| Crystal | Symmetry | Functional | Remark | Highest zone-center phonon frequency [cm-1] |
|---|---|---|---|---|
| RhNaSe₂ | R3̄m, rhombohedral | DFT (LDA) | without LO-TO splitting | 247 |
| CuAgHgSiSe2Te2 | C2 | PET-OMat-S (machine-learned potential) | without LO-TO splitting | 350 |